amorphous SiO2 with 1.4 free OH per nm², ligand transfer O* + SOF2 → O-SOF* + F*, which hands F to a top Si atom (originally bonded to 4 O), 1.45 nm² cell
functional: r²SCAN+rVV10
remark: not checked against measurements; one patch of a glass that a learned potential made; the site is in a strained three-membered ring; the surface is metastable, as it has a lower form
adsorption energy of the reactant in the initial state, negative when bound: -0.50 eV
energy of reaction, separated reactants to product: -1.97 eV

reaction Ru(cymene)(chd)* → Ru(cyclo[C(CH(CH2)(CH3))CHCHC(CH3)CHCH])(chd)* + H* on Ru(10-15), chd: 1,3-cyclohexadiene, cymene: p-cymene
functional: harmonic transition-state theory on rev-vdW-DF2
remark: this method missed its lab check on barriers; an adsorbate's ring lies on the surface, and has nearly left its metal
log10 of the forward rate constant in s⁻¹ at 200 °C: 6.4
log10 of the forward rate constant in s⁻¹ at 300 °C: 7.4
log10 of the forward rate constant in s⁻¹ at 400 °C: 8.2
lg(k_rev/s⁻¹) at 300 °C, site-normalised, unit coverages: 7.5

alpha-Al2O3 (R-3c), C on O's site next to interstitial Cu, charge 0, C1 symmetry, local vibrational mode: the highest of 2
functional: r2SCAN
remark: its lab check passed, but had no case like this
harmonic vibrational frequency: 967 cm-1
harmonic vibrational wavenumber after ¹²C → ¹³C isotopic substitution of the defect's C: 938 cm-1

a-GaZnO (Ga:Zn = 2:1), O atom (bonded to 2 Ga and 1 Zn; 3.55 Å from the defect) at an O vacancy (charge +2; the missing O was bonded to 2 Ga and 1 Zn; nearest metals Ga at 1.9 Å, Ga at 2.1 Å, Zn at 2.5 Å, Ga at 3.4 Å and Ga at 3.5 Å)
functional: r2SCAN
remark: such values missed their lab check; a learned potential made the glass; the sign means little, as η is near 1
electric quadrupole coupling constant C_Q of the O-17 nucleus: -3.19 MHz
η_Q: 0.93

polar Pca2₁ phase of Hf0.5Zr0.5O2 with 12.5 cat.% Tm and compensating vacancies on 3.12% of O sites, zero pressure, one Hf14Zr14Tm4O62 SQS
functional: LDA
remark: not checked against measurements
bulk modulus (Voigt–Reuss–Hill average): 225 GPa
G_H: 91 GPa

beta-Ga2O3, (Zr_Ga–N_O) defect complex, most stable configuration of each charge state
functional: HSE06
remark: the pair may not be bound; the supercell may bias an open shell's anisotropy; not checked against measurements
(+2/+1) charge transition level above the VBM at -1.5% hydrostatic volume change: 1.394 eV
(+2/+1) charge transition level above the VBM at +1.5% hydrostatic volume change: 1.411 eV
CTL (+2/+1) referenced to the valence band edge, -2% in-plane biaxial strain on (001): 1.126 eV
CTL (+2/+1) referenced to the valence band edge, +2% in-plane biaxial strain on (001): 1.546 eV
CTL (+2/+1) referenced to the valence band edge at -1% strain, uniaxial loading along [100]: 1.325 eV
CTL (+2/+1) referenced to the valence band edge at +1% strain, uniaxial loading along [100]: 1.474 eV

monoclinic HfO2 (P21/c), (Zr_Hf–Ca_Hf) defect complex, charge -1, spin 1/2, about C1 symmetry, nucleus: Ca with 7 O at 2.20 to 2.39 Å, part of the defect, 2.36 Å from the atom with the most spin
functional: r²SCAN on HSE06 geometries
remark: this charge is never the stable one
⁴³Ca quadrupolar coupling constant C_Q: -3.83 MHz
spin density integrated over the atom's Voronoi cell: 0.014 electrons

Ti(OiPr)4 adsorbed on fluorinated rutile TiO2(110), with 5.2 terminal F and 5.2 bridging F per nm², coverage 0.65 per nm², intact
functional: r²SCAN+rVV10
remark: partly dissociated, with a bond stretched by over 18%; the surface is metastable, as it has a lower form; at best metastable, as a reacted form is lower in r2SCAN+rVV10
minimum Ti-F distance between adsorbate Ti and surface F: 2.33 Å
minimum O-Ti distance between adsorbate O and surface Ti: 1.97 Å
largest change in d(Ti–O) from the free to the adsorbed molecule: 0.338 Å
largest change in d(C–O) from the free to the adsorbed molecule: 0.068 Å
largest change in d(C–H) from the free to the adsorbed molecule: -0.014 Å

one Rh atom filling a monovacancy 4.4 Å beneath the W(110) surface
functional: r²SCAN+rVV10 on rescaled rev-vdW-DF2 geometries
remark: the same calculation in rev-vdW-DF2 missed its lab check on pure metals
substitution energy E_sub (Rh on the W site, elemental solid reference states): 0.96 eV

dissociation of adsorbed N2O into adsorbed NO and N on the Ir(111) surface precovered with 1.9 MeCp ligands per nm², 1.61 nm² of surface per periodic cell
functional: RPBE//rev-vdW-DF2
remark: not checked against measurements
reaction energy with each species adsorbed separately: -0.90 eV

Si (Fd-3m), interstitial S at the full screw dislocation core, Burgers vector 1/2⟨110⟩, line along ⟨110⟩, core structure: glide set, reconstructed with a double period, one defect per 15.4 Å of line
functional: r2SCAN
nearest-neighbour distance of S in the bulk, charge state 0: 2.10 Å
Löwdin partial charge of S in the bulk for the 0 charge state: -0.22 e
bulk defect relaxation volume (q = 0): 18.8 Å3

TiAl3 (I4/mmm), substrate-free layer, 1.83 nm thick, parallel to the (112) plane, D0₂₂ structure, 8 atomic layers, 300 K, current along [1-10]
functional: RPBE on rescaled r²SCAN geometries
remark: not checked against measurements; functionals differ widely on its moments
width-normalised ballistic conductance for a chemical potential shift of -0.2 eV: 9.11 G₀/nm
width-normalised ballistic conductance for a chemical potential shift of -0.1 eV: 7.82 G₀/nm
width-normalised ballistic conductance for a chemical potential shift of +0.1 eV: 6.87 G₀/nm
width-normalised ballistic conductance for a chemical potential shift of +0.2 eV: 6.38 G₀/nm

Hf at the Σ7 symmetric tilt grain boundary of bcc Mo with boundary plane (321) and tilt axis [-111], solute coverage of one atom per 0.93 nm²
functional: RPBE
remark: only its sign in r2SCAN was checked against measurements
Δ(2γ_int) per solute atom in the Rice-Wang model, solute in the as-cleaved position (negative = embrittling): 0.15 eV

yttrium aluminum garnet (Al5Y3O12), Li_i
functional: r²SCAN with HSE06 band edges
remark: a lower state may be missing; a further charge may be stable
most positive thermodynamically stable charge state: 1 e
lowest thermodynamically stable charge state: 0.00 e

CdS:Al (wurtzite, P6₃mc) with Al replacing 1.39% of the Cd atoms (2.8×10²⁰ cm⁻³), periodically arranged neutral impurities, cell dimensions from r2SCAN+rVV10 for the undoped crystal, no spin-orbit interaction
functional: TASK on r²SCAN geometries
remark: the same calculation in HSE06 missed its lab check
calculated bandgap shift upon doping, measured between the host-like band edges: -0.019 eV

HO2⁻-mediated Si–H bond oxidation of the Si model cluster SiH(SiH3)2–H in water, without extra explicit H₂O, c(etchant) = 1 mol/L, stepwise oxidation route
functional: ωB97M-V/SMD//B3LYP-D4
remark: this method missed its lab check; with so few waters the separated reactants lie too high, so the etchant seems too reactive
E_el(reactant complex) − E_el(separated reactants): -11.2 kJ/mol
electronic energy of the first saddle point (Si–O bond formation) measured from the separated reactants: -23.2 kJ/mol
electronic energy ΔE of the addition intermediate referenced to the free reactants: -52.3 kJ/mol
electronic energy of the product complex relative to the isolated reactants: -470.0 kJ/mol

amorphous InGaZnO4 capped with amorphous Al2O3, O atom (bonded to 3 Al at 1.73 to 1.95 Å; 3.0 Å from the defect's centre; 3.1 Å into the amorphous Al2O3 from the interface) at an O vacancy with added Cl (charge +1; 2.1 Å into the amorphous Al2O3 from the interface) in a stack
functional: HSE06 ΔSCF
remark: atoms' shifts narrowly missed their lab check; one small model of the interface; includes a wider rearrangement of the stack
core-level shift (CLS) of O 1s from its mean binding energy inside the pristine (defect-free) amorphous Al2O3: 0.56 eV

Ge, (P_Ge–As_Ge) defect complex, N↑ − N↓ equivalent to 1 μB at q = +1 and 0 μB at q = 0, higher-lying local minimum at q = 0
functional: HISS
remark: the pair isn't bound at some charges; such barriers missed their lab check, and real ones can be far lower
electron capture barrier from Marcus theory (initial charge state +1): 0.11 eV
classical activation energy for hole capture at charge 0, from the CC diagram: 0.21 eV
activation barrier for capture of a hole at charge 0, Marcus model: 0.20 eV

NbAl3 (I4/mmm), Sc migration by the vacancy mechanism, on Al's site, paired with a vacancy of Al
functional: optB86b-vdW on r²SCAN geometries
remark: not checked against measurements
binding energy of the solute–vacancy pair (positive values mean binding): 0.01 eV

GaN, (Ga_i–Ca_Ga) defect complex, charge +2, atom: Ca with 6 N at 2.09 to 2.65 Å and 5 Ga at 2.48 to 2.63 Å, part of the defect
functional: HSE06 ΔSCF on r²SCAN geometries
remark: such values missed their lab check, which had only other elements
Ca 2p BE shift referenced to the calcium-on-gallium defect with charge -1: 1.33 eV

the gas-phase abstraction MoO2(acac)2 + CH3 → MoO2(CH3C(O)CHC(CH2)O)(acac) + CH4, acac: acetylacetonate
functional: ωB97X-D3(BJ)
molar reaction entropy Δ_rS at T = 298 K and p = 1 bar: -3.1 J/(mol K)
ΔZPVE from reactants to products: 4.5 kJ/mol

amorphous indium gallium zinc oxide with an atomic ratio of In:Ga:Zn = 1:3:2, O atom (bonded to 2 Ga and 1 Zn; 3.36 Å from the defect) at an O vacancy (charge 0; the missing O was bonded to 1 In, 2 Ga and 1 Zn; nearest metals In at 1.6 Å, Ga at 2.0 Å, Zn at 2.1 Å, Ga at 2.2 Å and Zn at 3.6 Å)
functional: r2SCAN
remark: such values missed their lab check; a learned potential made the glass
electric quadrupole coupling constant C_Q of the O-17 nucleus: 3.66 MHz
η_Q: 0.36

pyridine adsorbed on amorphous Si3N4 with 4.3 F and 4.3 NH per nm², molecular adsorbate, areal density 0.86 nm⁻²
functional: r²SCAN+rVV10
remark: one small patch, and a learned potential made the glass; the surface is metastable, as it has a lower form
minimum N-Si distance between adsorbate N and surface Si: 2.12 Å

a-InGaO (In:Ga = 1:2), O atom (bonded to 2 In and 2 Ga at 1.84 to 2.32 Å), defect-free quenched configuration #3
functional: HSE06 on r²SCAN geometries
remark: such values missed their lab check; a learned potential made the glass
electric quadrupole coupling constant C_Q of the O-17 nucleus: 1.92 MHz

elementary step Al(C2H5)3* → Al(C2H5)2* + C2H5* over the Al/Co termination of CoAl(110) after deposition of 14.3 Al atoms per nm², 0.91 nm² of surface per periodic cell
functional: RPBE//rev-vdW-DF2
remark: the saddle has no imaginary mode on a rigid slab; the top lies below the separated reactants or products
transition-state energy relative to the gas-phase reactant: -0.57 eV

the reaction NiCp(NO)* → Ni(cyclo[CCHCHCHCH])(NO)* + H* on Ni-terminated δ-Ni2Si(100) (axes b < a < c) precovered with 15.3 Si per nm², 1.05 nm² cell
functional: harmonic transition-state theory on r²SCAN+rVV10//rev-vdW-DF2
remark: the same calculation in rev-vdW-DF2 missed its lab check on clean surfaces' barriers; the surface itself rearranges; an adsorbed state may be short-lived; a lower path, on which other bonds change too, may exist
lg(k_rev/s⁻¹) at 300 °C, site-normalised, unit coverages: -8.6

single-layer SnS-type Pb2SeTe with upper Pb/Se and lower Pb/Te atoms, relaxed from a polar initial structure
functional: LDA
remark: not checked against measurements; it has no polar well
length of the armchair lattice vector: 4.411 Å
lattice constant along the zigzag direction: 4.409 Å
geometric thickness (between the outermost planes of atomic centers): 3.09 Å
in-plane polar displacement of the cations along the armchair (AC) direction: 0.028 Å
vacuum-to-vacuum electrostatic potential step (top minus bottom): 0.078 V

ZnSe (F-43m) with P on 6.25% of the Se sites (1.4×10²¹ cm⁻³), periodic array of neutral dopants, at the undoped r2SCAN lattice, no spin-orbit coupling
functional: HSE06 on r²SCAN geometries
remark: not checked against measurements
number of mobile holes per impurity atom: 1
calculated E_g (undoped host): 2.377 eV

AlN, (Ti_Al–Si_Al) defect complex, most stable configuration of each charge state
functional: HSE06
remark: not checked against measurements
donor level (+1/0) above E_v: 4.36 eV
pressure coefficient of the (+1/0) charge transition level with respect to the valence band edge: 13 meV/GPa
linear pressure coefficient of E_CBM − ε(+1/0): 31 meV/GPa

H-passivated GaP(001) with a 2×2 reconstruction, neutral S atom on P's site, a single H on every dimer, surface cell of 1.18 nm²
functional: rev-vdW-DF2//r²SCAN+rVV10
remark: r2SCAN+rVV10 missed its lab check; includes a rearrangement of the surface
segregation energy from the ninth atomic layer to the top atomic layer (a covered site) (negative if favourable): -0.43 eV
segregation energy from the ninth atomic layer to the top atomic layer (a threefold site next to one anion) (negative if favourable): -0.79 eV
segregation energy from the ninth to the third atomic layer (negative if favorable): -0.26 eV
segregation energy from the ninth to the fifth atomic layer (negative if favorable): -0.11 eV

monoclinic ZrO2, (Sc_Zr–N_O) defect complex, charge +4, at a 3-fold site of O, C1 symmetry, local vibrational mode: the highest of 2
functional: PBEsol at r²SCAN's lattice
remark: its lab check passed, but had no case like this; the structure may be metastable in r2SCAN
harmonic frequency calculated in the 72-atom host supercell with one k-point: 969 cm-1

a-Si2N2O with coverages of 1.7 nm⁻² for NH2, 3.4 nm⁻² for OH and 3.4 nm⁻² for NH, etch step (*NH)2(*O)Si(OH) + HF(g) + NH3(g) → (*NH)(*O)SiF(OH) + *NH2 + NH3(g) (HF breaking the Si-N back bond, with NH3 as the proton's relay), Si center, neighbors before reaction O (1.62 Å), O (1.66 Å), N (1.70 Å) and N (1.73 Å), scission of the 1.73 Å bond, 1.18 nm² cell
functional: transition-state theory on HSE06-D3(BJ)//r²SCAN+rVV10
remark: r2SCAN+rVV10 missed its lab check on barriers; a higher saddle may lie on the way; a proton is already shared or passed in the adsorbed state; its edge-sharing tetrahedra may be unusually reactive; one patch of a glass that a learned potential made; one site of one small amorphous model; the surface is metastable, as it has a lower form
base-10 logarithm of the first-order rate constant in s⁻¹ for reaction of the adsorbed reactant at 25 °C: -8.2
base-10 logarithm of the first-order rate constant in s⁻¹ for reaction of the adsorbed reactant at 250 °C: 0.9
base-10 logarithm of the first-order rate constant in s⁻¹ for reaction of the adsorbed reactant at 600 °C: 5.7